compound; symmetry; case; functional; μn at 600 K from AMSET [cm2/V·s]; AMSET electron mobility along the second-best axis at 600 K [cm2/V·s]; ratio of POP to total scattering rate for electrons in the pristine crystal at T = 600 K [%]; electron POP scattering rate at 600 K (undoped crystal) [per ps]; AMSET carrier mobility at an n-type doping level of 10¹⁹ cm⁻³ and T = 600 K [cm2/V·s]; electrical conductivity at an electron concentration of 10¹⁹ cm⁻³ and 600 K (AMSET) [S/cm]
Ta2Au3Cu3Te8; R3m; temperature: 600, bands: hse06, carriers: electrons, doping: 19; AMSET without the carriers' screening of phonons (r2SCAN's bands fitted to HSE06's, with spin-orbit coupling); 16; 15; 80; 48.3; 10; 16